Within PET-OMat-S (machine-learned potential), Re2CoSi (No. 216) is found to have a lowest ω_opt(Γ) (< 0 if imaginary) of 160.2 cm^-1.
Within GGA-PBEsol, CsY2CuS4 (No. 63) is found to have a lowest ω_opt(Γ) (< 0 if imaginary) of 52.34 cm^-1.